DFT results

When Rh(Me-amd) adsorbed on Rh(111) (Me-amd: N,N'-dimethylacetamidinate) is calculated with rev-vdW-DF2, the shortest bond from adsorbate Rh to surface Rh is 2.42 Å, the shortest N-Rh distance (adsorbate N, surface Rh) is 2.06 Å, the max. C-N bond length (adsorbate) is 1.48 Å, the C-C bond length of the adsorbed species is 1.51 Å and the Rh–N bond distance in the adsorbate is 2.09 Å.
We ran r2SCAN + Landauer transport on the Σ43 (335)[1-10] symmetric tilt grain boundary in fcc Cu (remark: this method missed its lab check) and found that its areal resistance is 0.140 fΩ m², its average electron reflection coefficient is 13.6 % and its ballistic Landauer conductance per unit area is 0.9687 ×10¹⁵ S/m².